Calculated properties

Al$_2$BaS$_2$Se$_2$ (space group Cccm, #66) | HSE12s | volume 27.5 Å^3/atom
Zn$_3$BeTe$_4$ (space group P$\bar{4}$3m, #215) | DFT (r2SCAN) | volume 27.0 Å^3/atom
Mn$_4$TiTa (space group F$\bar{4}$3m, #216) | PET-OMat-S (machine-learned potential) | volume 12.9 Å^3/atom
CoFe$_2$Si (space group I$\bar{4}$m2, #119) | SevenNet-0 (machine-learned potential) | volume 11.0 Å^3/atom